r2SCAN gives a Va_{Pd}× center in intermetallic Y₅PdCu₄ [No. 123] (40-atom supercell) an average outward relaxation of the first-neighbor shell around the defect of -0.014 Å and a displacement d_max of the most displaced host atom of 0.069 Å.
r2SCAN predicts that a Na_{Ca} center in Ca₃LiSbO₆ [No. 167] (1 in every 12 substituted) has a net μ_spin per cell of 1 μB and a largest atomic spin magnetic moment of 0.078 μB.
LDA gives an In_{Mg} center in ordered Mg₀.₅Hg₀.₅SiP₂ [No. 82] (1 in every 8 substituted) (remark: doubtful: it includes the strain energy of another functional's geometry) a substitution energy E_sub of 1.6 eV.
PET-OMat-S (machine-learned potential) predicts that NiGaO3 [R-3] has a modulus of rigidity (Hill average) of 71.31 GPa, a Young's modulus (Voigt–Reuss–Hill average) of 185.8 GPa, a Poisson's ratio from the Hill-averaged bulk and shear moduli of 0.303, an aggregate compressional wave velocity VP of 6.514 km/s, a speed of sound (shear waves, polycrystal) of 3.462 km/s and a Debye characteristic temperature from elastic data of 537.3 K.
HSE06 predicts that a Sc_{Pt}× center (4-fold site) in lanthanum scandium platinum silicide (La₂ScPt₃Si₄) [No. 115] (relative to the pure elements, supercell of 30 atoms) (remark: doubtful: it includes the strain energy of another functional's geometry) has a defect formation energy of 1.7 eV.
DD-PBE0 predicts that a neutral Mg-on-Mn antisite (site 1 of 2) in MgMn2P2O8F2 [P1] (30-atom cell) has a calculated maximum gap around the Fermi energy of 3.070 eV, a calculated occupied-unoccupied gap of 3.070 eV, a net μ_spin per cell of 11 μB and a largest atomic spin magnetic moment of 3.759 μB.
r2SCAN predicts that AlVNb2O8 [Cm] (remark: doubtful) has a hole effective mass (harmonic mean over directions) of 3.988 mₑ.
r2SCAN predicts that BaSr4Ca8 [C2/m] has a Debye characteristic temperature from elastic data of 163.2 K.
MEAM (force field) gives intermetallic Co₃Cu₄ [No. 107] a volume of 12 Å^3/atom.
PET-OMAD-S (machine-learned potential) gives intermetallic Ta₂Re₂W₃ [No. 8] a bulk modulus B of 281 GPa.
PBEsol predicts that a Co_{Zr}× center in ordered Hf₀.₇₅Zr₀.₂₅Co [No. 166] (relative to the pure elements, supercell of 32 atoms) (remark: doubtful: the cell isn't fully relaxed) has a defect formation energy of 1.0 eV.
r2SCAN gives a neutral Cu interstitial in HgZn7S4Te4 [P3m1] (48-atom cell) a displacement d_max of the most displaced host atom of 2.766 Å.